Computed values

compound, case, method, remark, transition level above valence band of 4H-SiC (+2/+1) [eV], transition level below conduction band of 4H-SiC (+2/+1) [eV], transition level above valence band of amorphous SiO2 (+2/+1) [eV], transition level below conduction band of amorphous SiO2 (+2/+1) [eV]
"interstitial O near the interface of SiO2 with the polar 4H-SiC faces, (0001) and (000-1)", "7.2 Å into the 4H-SiC from interface 1, the Si face, (0001), of 4H-SiC against SiO2, bonded to 1 C + 2 Si at charge +2, bonded to 4 Si at charge -2", HSE, one site in one model; one charge is only metastable; its depth differs with its charge; this method missed its lab check, -0.18, 3.32, 1.88, 5.59